{"formula": "a-InGaZnO₄ at a low density of 5.24 g/cm³", "case": "In atom (with a share of the trapped electrons; neighbours O at 2.10, 2.14, 2.16 and 2.55 Å; nearest metal Ga at 2.70 Å; 3.01 Å from the defect) at interstitial H (charge -1; as a hydroxyl; nearest metals Zn at 2.4 Å, Zn at 2.4 Å, Ga at 2.7 Å, In at 3.0 Å and Zn at 3.4 Å)", "xc": "DFT (r2SCAN)", "remark": "not checked against measurements; a learned potential made the glass; metals trap two of the electrons, and in HSE06 such forms are almost never as stable as charge +1; includes a lasting rearrangement of the glass; without the cell's charged background, about 0.2 eV higher per unit of positive charge; with the core hole its sign may differ", "In 1s binding energy shift in the initial-state approximation, relative to the In mean in the pristine film [eV]": -0.35, "ΔEB(In 1s, initial state) with respect to the same site in the defect-free cell [eV]": 0.00}